Computed values

According to HISS, an O vacancy with added 2 H near the interface of SiO2 on the polar faces of 4H-SiC (5.0 Å into the amorphous SiO2 from interface 1, the Si face, (0001), of 4H-SiC against SiO2) (remark: one site in one model; one charge is only metastable; the passivant doesn't stay bonded at the defect; the same calculation in HSE06 missed its lab check) has an ε(+4/+2) − E_VBM, 4H-SiC of -1.07 eV, an ε(+3/+2) − E_VBM, 4H-SiC of -2.28 eV and an ε(+1/0) − E_VBM, 4H-SiC of -2.01 eV.